First-principles data

Calculations on GaIn2TlTe4 (space group I222) with HSE06 with spin-orbit coupling where it matters, averaged at 300 K, over all directions yield an average hole effective mass (HSE06) of 0.43 m_0.
With HSE06 with spin-orbit coupling where it matters, averaged at 300 K, over all directions, we obtain for BeCdS2 (space group Pna2_1) an average hole effective mass (HSE06) of 1.02 m_0.
With HSE06 with spin-orbit coupling where it matters, averaged at 300 K, over all directions, we obtain for chalcopyrite MgSiAs2 an average hole effective mass (HSE06) of 0.37 m_0.
Calculations on tetragonal InTlSe2 with HSE06 with spin-orbit coupling where it matters, averaged at 300 K, over all directions yield an average hole effective mass (HSE06) of 0.51 m_0.
With HSE06 with spin-orbit coupling where it matters, averaged at 300 K, over all directions, we obtain for Be2CaAs2 (space group P-3m1) an average hole effective mass (HSE06) of 0.28 m_0.
With HSE06 with spin-orbit coupling where it matters, averaged at 300 K, over all directions, we obtain for ZnBaAsF (space group P4/nmm) an average hole effective mass (HSE06) of 0.55 m_0.
With HSE06 with spin-orbit coupling where it matters, averaged at 300 K, over all directions, we obtain for ZnBaOS (space group Cmcm) an average hole effective mass (HSE06) of 0.82 m_0.
With HSE06 with spin-orbit coupling where it matters, averaged at 300 K, over all directions, we obtain for CaZn2As2 (space group P-3m1) an average hole effective mass (HSE06) of 0.33 m_0.
With HSE06 with spin-orbit coupling where it matters, averaged at 300 K, over all directions, we obtain for ZnCaOS (space group P6_3mc) an average hole effective mass (HSE06) of 1.02 m_0.
Calculations on CdBaO2 (space group Pnma) with HSE06 with spin-orbit coupling where it matters, averaged at 300 K, over all directions yield an average hole effective mass (HSE06) of 1.55 m_0.